Computed values

At the HSE06 level, Cu replacing B in boron nitride (#216) (charge +1, spin 3/2, about Td symmetry, nucleus: B with 4 N at 1.55 to 1.57 Å, 4.44 Å from the atom with the most spin, mean of 12 alike) shows a quadrupole coupling eQVzz/h of ¹¹B of -0.14 MHz, a net spin on the atom (in its Voronoi cell) of -0.002 electrons and a net p spin on the atom (in its PAW sphere) of -0.001 electrons.